Calculated properties

crystal  case  theory  remark  adsorption-induced vacuum level shift ΔE_vac (relative to the surface without adsorbate) [eV]
hydroxyl-covered monoclinic HfO₂(-111) with OH densities of 2.3 nm⁻² (terminal) and 2.3 nm⁻² (bridging)  adsorbed product of the step O-H* + SiH3(NSi2H6) → O-SiH3* + disilazane, adsorbed at an areal density of 0.76/nm²  r2SCAN on r2SCAN+rVV10 geometries  the product may have lower forms  0.22